When the (100) surface plane of YCu$_{2}$Sn$_{2}$ (space group P4/nmm) (YCu$_{2}$Sn$_{2}$-terminated, with YCu$_{2}$Sn$_{2}$ beneath) is calculated with r2SCAN, the work function is 4.2 eV.
We ran r2SCAN on the (0001) surface plane of Ti$_{2}$Co$_{3}$Ga (space group P$\bar{3}$m1) (Ga-terminated, with Co beneath) and found that its work function is 4.9 eV.
We ran r2SCAN on the (001) surface of Sr2Pd3CuSn4 (space group P-4m2) (ending in half a plane of Sr over Sn) and found that its work function is 2.4 eV.
We ran r2SCAN on the (011) surface plane of TiRu$_{7}$O$_{16}$ (space group Immm) (Ru-terminated, with O and TiO$_{2}$ beneath) and found that its work function is 5.3 eV.
We ran r2SCAN on the (0001) surface of Fe2P-type Pt2Ge (space group P-62m) (ending in Pt3Ge over Pt3Ge2) and found that its work function is 5.2 eV.
We ran r2SCAN on the (001) surface plane of Ba$_{3}$AlO$_{5}$ (space group I4/mcm) (terminated by a half layer of Ba$_{2}$O, with 2 O beneath) and found that its work function is 2.6 eV.
When the (001) surface plane of LaPdSiN (space group P4/nmm) (N-terminated, with La beneath) is calculated with r2SCAN, the work function is 2.1 eV.
We ran r2SCAN on DyAu3Al7(0001) (space group R-3c) (half a layer of Dy termination above 3 Al) and found that its work function is 4.0 eV.
When the (001) surface of Ge7Si25 (space group P1) (ending in GeSi3 over GeSi3 and 4 Si) is calculated with r2SCAN, the work function is 5.1 eV.
We ran r2SCAN on the (100) surface plane of L10 MnIr (space group P4/mmm) (Ir-terminated, with Mn beneath) and found that its work function is 4.5 eV.
We ran r2SCAN on the (111) surface of Fe2TiGa (space group Fm-3m) (ending in Fe over Ga) and found that its work function is 3.8 eV.
When the (001) surface plane of LaPt$_{2}$Ge$_{2}$ (space group P4/nmm) (Ge-terminated, with 2 Pt beneath) is calculated with r2SCAN, the work function is 4.6 eV.
We ran r2SCAN on the (110) surface plane of Y$_{2}$Ni$_{2}$In (space group Cmmm) (Y-terminated, with Ni beneath) and found that its work function is 3.1 eV.
When the (001) surface plane of YCu$_{2}$Ge$_{2}$ (space group I4/mmm) (terminated by a half layer of Y, with Ge beneath) is calculated with r2SCAN, the work function is 3.2 eV.
When the (001) surface of Ca2Cu2Al3 (space group C2/m) (ending in half a plane of Al over Cu) is calculated with r2SCAN, the work function is 3.8 eV.
We ran r²SCAN+rVV10 on the (10$\bar{1}$) surface plane of Ca$_{2}$Zn$_{2}$Bi$_{3}$ (space group C2/m) (Zn-terminated, with CaBi$_{2}$ beneath) and found that its work function is 3.6 eV.